Computed values

polar Pca2₁ phase of Hf₀.₅Zr₀.₅O₂ with 6.25 cat.% Sr and 12.5 cat.% Nb, cell and ions relaxed to zero stress, single Hf₁₃Zr₁₃Nb₄Sr₂O₆₄ SQS cell
functional: DFT (PBEsol)
remark: not checked against measurements
lattice constant a: 5.257 Å
lattice constant b: 5.047 Å
lattice constant c: 5.098 Å

Ge(100)-(2×1) with one OH and one H on each dimer, all OH on the same side of the dimer row, recoil ejection of H from the surface, hydrogen at the very top of the slab, attached through 1 H–O bond, recoiling perpendicularly outward, 0 K, 1.28 nm² cell
functional: r2SCAN molecular dynamics
remark: this method missed its lab check on differences between elements' cohesive energies; from the kinematics of one elastic head-on hit from behind, so not a sputtering threshold
minimum He ion energy to give the threshold recoil: 8.58 eV
minimum Ne ion energy to give the threshold recoil: 30.4 eV
minimum Ar ion energy to give the threshold recoil: 57.4 eV
minimum Kr ion energy to give the threshold recoil: 117 eV
minimum Xe ion energy to give the threshold recoil: 182 eV
minimum electron energy to give the threshold recoil: 2.53 keV

amorphous Ga-Zn oxide (Ga:Zn = 1:2), Zn atom (neighbours O at 1.94, 2.02 and 2.04 Å; nearest metal Zn at 2.61 Å; 2.03 Å from the defect) with the most spin in its sphere at an O vacancy holding one H (charge 0; as H on metal; the missing O was bonded to 1 Ga and 3 Zn; nearest metals Ga at 2.0 Å, Zn at 2.0 Å, Zn at 2.3 Å, Zn at 2.4 Å and Ga at 3.6 Å)
functional: LAK on r2SCAN geometries
remark: not checked against measurements; a learned potential made the glass; the isotropic part lacks core polarization; this form is never the stable one in HSE06
isotropic ⁶⁷Zn hyperfine coupling: 379 MHz
principal ⁶⁷Zn hyperfine value (smallest in size): 365 MHz
principal ⁶⁷Zn hyperfine value (middle in size): 365 MHz
principal ⁶⁷Zn hyperfine value (largest in size): 405 MHz

the reaction TaH2Cp2* → TaH2(Cp)* + (Cp)* on N-terminated ε-TaN(10-11)
functional: harmonic transition-state theory on RPBE//rev-vdW-DF2
remark: an adsorbate's ring lies on the surface, and has nearly left its metal
log10 of the forward rate constant in s⁻¹ (200 °C): 12.8
log10 of the forward rate constant in s⁻¹ (300 °C): 12.9
log10 of the forward rate constant in s⁻¹ (400 °C): 13.0

ordered Ga₀.₈₇₅Al₀.₁₂₅As (F4̄3m, #216), Cr substituting for Al, alloy with an ordered atomic arrangement
functional: r2SCAN with HSE06 band edges
remark: such peaks were too low in GaN; this method missed its lab check on levels
emission peak if radiative (hole capture at charge -1): 0.78 eV

a-InGaZnO₄ (cooling rate 3 K/ps), O atom (neighbours Ga at 1.87 Å (which has 3 O), Ga at 1.94 Å (3 O), Zn at 2.21 Å (4 O), In at 2.34 Å (5 O); 2.79 Å from the defect) at an O vacancy holding one H (charge 0; as H on metal; the missing O was bonded to 1 In and 2 Ga; nearest metals Ga at 1.8 Å, Ga at 2.2 Å, In at 2.4 Å, In at 3.2 Å and In at 3.7 Å)
functional: r2SCAN meta-GGA
remark: not checked against measurements; a learned potential made the glass; it may ionize in a larger cell; this form is never the stable one in HSE06
isotropic ¹⁷O hyperfine coupling: -68.2 MHz
principal ¹⁷O hyperfine value (smallest in size): -59.7 MHz
principal ¹⁷O hyperfine value (middle in size): -60.2 MHz
principal ¹⁷O hyperfine value (largest in size): -84.6 MHz

monoclinic HfO2 (P21/c), C on O's site next to Mg on Hf's site, charge 0, spin 1, on the O site with 3 Hf at a mean 2.08 Å, about C1 symmetry
functional: PBEsol on HSE06 geometries
remark: the ground state is unsure
net spin on all the C atoms: 1.13 electrons
net spin on all the Hf atoms: 0.26 electrons
net spin on all the Mg atoms: 0.03 electrons
net spin on all the O atoms: 0.58 electrons

alpha-quartz SiO₂, pair made of a vacant O site and Mg substituting for Si, net spin moment: 1 μB for charge +1, 0 μB for charge 0
functional: DD-r2SCAN
remark: such values missed their lab check
vertical emission energy if radiative (electron capture at charge +1): 5.73 eV
vertical photoionization energy (electron release from charge 0): 8.97 eV
vertical emission energy if radiative (hole capture at charge 0): 1.61 eV
vertical photoionization energy (hole release from charge +1): 4.85 eV

BAs (space group F-43m) doped with Ge to 1.1×10²¹ cm⁻³ (3.12% substitution of B), neutral dopants in a periodic supercell, undoped r2SCAN lattice parameters, without SOC
functional: LAK on r2SCAN geometries
remark: the same calculation in HSE06 missed its lab check
optical effective mass (undoped host with as many electrons in rigid bands): 0.376 m_e
unscreened plasma energy (undoped host with as many electrons in rigid bands): 2.04 eV

MoH2(EtCp)2 adsorbed on Mo(110) precovered with 9.1 CO per nm², 1.75 nm² cell
functional: rev-vdW-DF2
remark: an adsorbate's ring lies on the surface, and has nearly left its metal; an adsorbed state may be short-lived
shortest bond from adsorbate Mo to surface Mo: 2.73 Å
shortest bond from adsorbate C to surface Mo: 2.20 Å
shortest bond from adsorbate H to surface Mo: 1.93 Å
longest C-C bond length within the adsorbate: 1.53 Å
longest Mo-C bond length within the adsorbate: 2.55 Å
longest Mo-H bond length within the adsorbate: 2.07 Å

Na-Y codoped zincblende ZnO with 16.7% and 16.7% of the cations replaced, respectively, cell and ions relaxed to zero stress, single Zn₃₂Na₈Y₈O₄₈ SQS cell
functional: r2SCAN meta-GGA
remark: not checked against measurements
energy relative to the wurtzite phase: 31.2 meV per formula unit

one Ir interstitial in hydrogenated amorphous silicon carbide, a-SiC:H, at 42% H, charge state 0, averaged over cells
functional: r2SCAN meta-GGA
remark: the glass is a bond-switching model; charge or spin leaves the guest in some cells
net spin moment (at the start of migration): 1 μB
distance from Ir to its nearest atom (at the start of migration): 1.97 Å
strain energy of the glass (at the start of migration): 3.55 eV

sinoite (Si₂N₂O), pair made of an O-on-N antisite and Al substituting for Si, lowest-energy configuration for each charge state
functional: HSE06 hybrid DFT
remark: the supercell may bias an open shell's anisotropy; not checked against measurements
transition level above the valence band top at a hydrostatic volume change of -1.5% (+1/0): 0.064 eV
transition level above the valence band top at a hydrostatic volume change of +1.5% (+1/0): 0.020 eV
transition level above the valence band top at -2% biaxial strain in the (001) plane (+1/0): 0.158 eV
transition level above the valence band top at -1% strain under uniaxial stress along [100] (+1/0): 0.056 eV
transition level above the valence band top at +1% strain under uniaxial stress along [100] (+1/0): 0.022 eV

elementary step Mo(NH₃)Br* → MoBr* + NH₃* on the Mo/N termination of β-Mo₂N(001)
functional: rev-vdW-DF2
remark: this method puts whole depositions too far uphill; the program warned about an electronic state
reaction energy (each species adsorbed separately): -0.02 eV

aqueous-phase conversion of [Ge(OH)₆]²⁻ to [Ge(C₃H₄O₃)(OH)₄]²⁻ with uptake of one C₃H₆O₃ and release of 2 H₂O, ligand, in any protonation state: L-lactate
functional: PBE0-D3(BJ)/SMD//B3LYP-D4 with 12 explicit outer waters
remark: not checked against measurements, and ωB97M-V/SMD's mean absolute error on binding constants is 2.5 log units
log10 of the equilibrium constant at 25 °C: 12.7

diamond cubic Si (Fd3̄m, #227), pair made of C at an interstitial site and Bi on a lattice site, net spin moment: 1 μB for charge 0, 0 μB for charge -1
functional: HISS
remark: such barriers missed their lab check, and real ones can be far lower
classical capture barrier from the configuration-coordinate curves (electron capture at charge 0): 0.13 eV
Marcus capture barrier (electron capture at charge 0): 0.11 eV
Marcus capture barrier (hole capture at charge -1): 1.83 eV

hydrogenated amorphous silicon-carbon alloy (a-SiC:H) with 42 at.% H (model composition Si₄₀C₄₄H₆₀), reaction Si-C + CH3OH → Si-OCH3 + H-C of one molecule with one Si-C bond, mean of representative bonds, n = 3
functional: r2SCAN on r2SCAN+rVV10 geometries
remark: the same calculation in r2SCAN+rVV10 missed its lab check on reaction energies; the glass is a bond-switching model
reaction energy (from the free gas and the empty glass, negative if favourable): 1.37 eV

Ni₂Al₃ (P3̄m1, #164), P at an interstitial site, lowest-energy site, P kicks out Al and occupies its site, P coordinated by 6 Ni and 4 Al, host Al displaced off-lattice, P referenced to gas-phase P2
functional: r2SCAN meta-GGA
remark: not checked against measurements
solution energy (without zero-point energy): -0.07 eV
solution energy (with zero-point energy): -0.04 eV

pristine (010) facet of β-phase Ga₂O₃, F atom (in C4F5; bonded to C; F-C 1.39 Å; one of 4 alike) of reacted hexafluorobutadiene (split into F (on Ga) and C4F5 (on Ga and O)), coverage = 0.73/nm2
functional: HSE06 ΔSCF on r2SCAN+rVV10 geometries
remark: its lab check passed, but had no case like this; the surface is metastable, as it has a lower form; other products may be lower
core-level F 1s binding energy (from the vacuum level of the adsorbate-free surface, calibrated to one measured line): 691.77 eV

TiN (Fm3̄m, #225), ordered V-for-Ti substitution (1 per 8 Ti sites), neutral Ti7VN8 cell of symmetry Fm-3m, in tension along [100], other stresses relaxed
functional: r2SCAN meta-GGA
volume change (at 1% tensile strain): 0.7 %
volume change (at 2.5% tensile strain): 1.6 %
volume change (at 5% tensile strain): 3.4 %
volume change (at 7.5% tensile strain): 5.1 %
volume change (at 10% tensile strain): 6.8 %
volume change (at 12.5% tensile strain): 8.6 %

freestanding corundum-type Al₂O₃ (α phase, R3̄c) nanosheet with (0001) faces and a thickness of 7 cation layers, hkl referred to a 4.8×4.8×13.0 Å cell, p(2×2) surface cell, clean surfaces, 1 Ga substituting Al per 78 Å², dopants at the film centre
functional: LDA on r2SCAN+rVV10 geometries
remark: not checked against measurements
solution energy (taking up β-Ga2O3 and giving off corundum): 0.081 eV per Ga
magnitude of the change on doping in the vacuum-level step: 0.08 eV

cristobalite-like GeSe2 (I-42d), Bi on Se's site
functional: r2SCAN+rVV10 with HSE06 band edges
remark: this method missed its lab check
highest stable charge: 1 e
lowest stable charge: -1 e

amorphous phase of In-Ga-Zn-O with 5:1:3 cation stoichiometry, O atom (bonded to 4 In; 3.31 Å from the defect) at interstitial H (charge +1; as a hydroxyl; nearest metals In at 2.5 Å, In at 2.6 Å, Zn at 2.6 Å, In at 2.7 Å and Zn at 2.7 Å)
functional: r2SCAN meta-GGA
remark: such values missed their lab check; a learned potential made the glass
quadrupole coupling C_Q of ¹⁷O: -1.59 MHz
field-gradient asymmetry η: 0.47

bixbyite In₂O₃ (Ia3̄, #206), pair made of Ti substituting for In and C substituting for O, charge +2, spin 1/2, on the In site with 6 O at a mean 2.19 Å, about C1 symmetry, nucleus: In with 5 O at 2.16 to 2.20 Å and 1 C at 2.40 Å, 2.4 Å from the atom with the most spin
functional: DD-PBE0 on HSE06 geometries
quadrupole coupling eQVzz/h of ¹¹⁵In: 118 MHz
net spin on the atom (in its Voronoi cell): 0.044 electrons

reaction HfCp2NCl* → HfCp2Cl* + N* on Hf/N-terminated HfN(100)
functional: optB88-vdW//rev-vdW-DF2
remark: this method puts whole depositions too far uphill
reaction energy (each species adsorbed separately): 1.76 eV

clean m-ZrO₂(1̄11), surface Zr atom (bonded to 6 O, and to C of the adsorbate; 1.4 Å below the adsorbate-free surface's top heavy atom) beside intact adsorbed GaMe3, coverage = 0.75/nm2
functional: r2SCAN+rVV10
shortest bond length Zr-O: 2.05 Å
longest bond length Zr-O: 2.19 Å
bond length Zr-C (to the adsorbate): 2.90 Å

F interstitial in 1:3:2 (In:Ga:Zn) amorphous In-Ga-Zn oxide, site-averaged
functional: HSE06 hybrid DFT
remark: a learned potential made the glass; not checked against measurements; a lower hop is often missed; one hop doesn't show how mobile it is
lowest single-hop barrier (charge -1, F moves to another place): 1.13 eV

amorphous Ga-Zn oxide (Ga:Zn = 2:1), Zn atom (bonded to 4 O; 3.73 Å from the defect) at interstitial H (charge -1; as H on metal; nearest metals Ga at 1.6 Å, Ga at 2.7 Å, Zn at 2.8 Å, Zn at 3.0 Å and Ga at 3.0 Å)
functional: HSE06 on r2SCAN geometries
remark: such values missed their lab check; a learned potential made the glass; usually not the lowest form at this charge; includes a lasting rearrangement of the glass
quadrupole coupling C_Q of ⁶⁷Zn: 23.4 MHz

third transition state in the aqueous cleavage of the Si-N bond of Si(NH2)F2-N(SiH3)2 (a cluster model of silicon nitride) by OH⁻ with N(CH3)4⁺, 3 further explicit waters, etchant at 1 mol/L, its parts already together, associative path; at this point: H transfer
functional: ωB97M-V/SMD//B3LYP-D4
Si-N Wiberg bond order (bond to the leaving group): 0.42
intrinsic atomic orbital charge on the central Si: 1.85 e
intrinsic atomic orbital charge on the leaving N: -1.19 e

an O vacancy holding one H in amorphous In-Y oxide (In:Y = 5:1), Fermi level at the conduction band minimum, against ½O2 and ½H2
functional: r2SCAN meta-GGA
remark: a learned potential made the glass; not checked against measurements
standard deviation over sites of the formation energy (charge +1): 0.14 eV

reaction Ti(CH3)2Cp2* + H* → Ti(CH3)Cp2* + CH4* on Si/Ti-terminated C54-TiSi2(131) (axes a < b < c)
functional: harmonic transition-state theory on RPBE//rev-vdW-DF2
remark: an adsorbate's ring lies on the surface, and has nearly left its metal; only an estimate, as no saddle converged
log10 of the backward rate constant in s⁻¹ (300 °C, per site at unit coverages): 1.3

Al(CH₃)₂Cl₂* dissociation into Al(CH₃)Cl₂* and CH₃* on the Al/Ru-terminated RuAl(110) surface
functional: optB88-vdW//rev-vdW-DF2
remark: this method puts whole depositions too far uphill; a bond is so stretched that an adsorbate may be little more than its pieces
reaction energy (each species adsorbed separately): -0.51 eV